DFT results

| Formula | Symmetry | System | Method | Remark | Result |
|---|---|---|---|---|---|
| bare (0001)-oriented cobalt surface | - | surface Co atom (bonded to 9 Co, and to O of the adsorbate; 0.2 Å above the adsorbate-free surface's top heavy atom) beside intact adsorbed HCOOH, adsorbed at a surface density of 1.19 × 10¹⁴ per cm² | r2SCAN ΔSCF on r2SCAN+rVV10 geometries | its calibration, in a metal, may not carry over; about the mean of a spin-split line | Co 2p3/2 binding energy (referenced to the Fermi level, calibrated to one measured line) 778.28 eV |
| V$_{8}$O | P4$_{2}$/mnm, tetragonal | - | RPBE//rev-vdW-DF2 | not checked against measurements; open d shells are described poorly without a U | Gibbs formation energy at 200 °C under 1 bar O$_{2}$, from solid V, harmonic phonons -0.358 eV/atom; Gibbs formation energy at 300 °C under 1 bar O$_{2}$, from solid V, harmonic phonons -0.341 eV/atom; Gibbs formation energy at 400 °C under 1 bar O$_{2}$, from solid V, harmonic phonons -0.325 eV/atom |
| H-terminated Si(110) (apart from the reaction site) | - | band of the antisymmetric deformation of SiH3 bonded to Si (2 modes per cell) at the reacting site before the step SiH3* → SiH* + H2(g) (at two bonded surface atoms (Si-SiH3 and Si-H)), A$_{cell}$ = 1.3 nm² | r2SCAN+rVV10 | - | harmonic frequency ω of the band's lowest-frequency mode 935 cm-1; upper end of the band's harmonic frequency range 944 cm-1 |
| single Hf atom on free-standing ML 1T-SnS$_{2}$ with a top-bottom S vacancy pair at the shortest possible separation | - | as-landed position, N$_{sheet}$ = 46 with PBC | r2SCAN+rVV10 | - | HOMO energy relative to the vacuum level on the atom's side -6.07 eV; bottom empty electronic level, measured from the vacuum level on the side where the atom sits -4.86 eV |
| gaseous WF2Cl | - | name: chlorodifluorotungsten | PBE0-D3(BJ)//ωB97X-D3(BJ) | the doublet is spin-contaminated, so the true gap may differ much | electronic energy of the doublet relative to the quartet 0.31 eV |
| the gas-phase dissociative ionization e⁻ + GeMeI2 → GeI2⁺ + CH3 + 2 e⁻ | - | - | r2SCAN-D4//ωB97X-D3(BJ) | not checked against measurements | 0 K thermochemical threshold energy 10.18 eV |
| surface reaction Al(CH$_{3}$)I$_{2}$_ads → Al(CH$_{3}$)I_ads + I_ads on single-crystal Cu(111) | - | - | rev-vdW-DF2 | - | breaking Al-I bond distance at the TS 3.85 Å; absolute value of the transition-state imaginary frequency, frozen slab 43 cm-1; net Bader charge of the adsorbate at the transition state 0.29 e; ZPE difference between transition state and initial state -0.01 eV |
| ZrO2 | P42/nmc | Si on Zr's site | r2SCAN | this charge state isn't settled | Si local moment for q = +3 (PAW sphere) 0.00 Bohr magnetons |
| gaseous SOCl2 | - | name: thionyl chloride | ωB97X-D3(BJ) | - | charge on the S atom from Hirshfeld population analysis (HPA) 0.40 e; charge on the O atom from Hirshfeld population analysis (HPA) -0.26 e; charge on each chlorine atom by Hirshfeld partitioning -0.07 e |
| wurtzite cadmium(II) sulfide | - | interstitial tungsten atom (W$_{\mathrm{i}}$) | HSE06 | - | nearest-neighbor W-S distance (charge state +3) 2.56 Å; nearest-neighbor W-S distance (charge state +1) 2.33 Å |
| surface reaction Al(CH$_{3}$)(ads) + H(ads) → Al(ads) + CH$_{4}$(ads) on Mo(111) | - | - | r2SCAN+rVV10//rev-vdW-DF2 | this method puts whole depositions too far uphill | Δ$_{r}$E for separately adsorbed species 0.24 eV |
| cyclo-[CH$_{2}$CH$_{2}$CH$_{2}$CHCH] on Al-terminated RuAl(100) | - | - | rev-vdW-DF2 | this method missed its lab check | binding energy to the surface (negative if bound) -1.04 eV; formation energy ΔE$_{f}$ with respect to gaseous CH$_{4}$ and H$_{2}$ 3.76 eV |
| aqueous Si(CH3)2-O in the ring Si(CH3)2O(SiH2O)2 | - | reactant state, dash marks the bond to be attacked | ωB97M-V/SMD//B3LYP-D4 | - | Si–O(leaving group) Wiberg bond index 0.70; net atomic charge of the silicon centre from intrinsic atomic orbitals 1.73 e; q$_{IAO}$(leaving O) -1.01 e; HOMO level -10.246 eV; lowest unoccupied molecular orbital (LUMO) energy (state may be diffuse) 0.933 eV |
| near-interface As dangling bond back-bonded to one Al, one Ga and one In in Al$_{2}$O$_{3}$/As-terminated In$_{0.5}$Ga$_{0.5}$As(001) | - | 0.8 Å into the In0.5Ga0.5As from interface 2, the lower As-terminated (001) face of In0.5Ga0.5As against Al2O3, Fermi level at the VBM of In0.5Ga0.5As, against H2 molecules | r2SCAN | one site in one model; not checked against measurements | E$_{f}$ from the H-passivated site, q = -1 0.44 eV |
| 4-atom tungsten cluster on the bare (0001) face of β-Si$_{3}$N$_{4}$ | - | putative global minimum, unreacted with the surface | PBEsol | the same calculation in r2SCAN+rVV10 missed its lab check; the surface is metastable, as it has a lower form | island binding energy per atom with respect to well-separated adatoms (> 0 if bound) 0.05 eV; detachment energy of one atom to an isolated adatom -0.37 eV; formation energy per atom with respect to bulk metal 1.68 eV; per-atom atomization energy of the supported cluster, to free atoms and the bare surface 7.47 eV |
| SnO$_{2}$(110) (rutile, fluorinated, terminal F: 4.7 nm⁻², bridging F: 4.7 nm⁻²) | - | etch step *SnF + *O + HF(g) + H2O(g) → *SnF-F + *O-H + H2O(g) (HF splitting its H-F bond over SnF and O, with H2O as the proton's relay), A = 1.29 nm² per surface cell | r2SCAN+rVV10 | sensitive to the slab's thickness; the saddle covers only a later part of the step | net Bader charge on the reacting Sn atom at the saddle point 2.66 e; net Bader charge on the reacting F atom at the saddle point -0.71 e |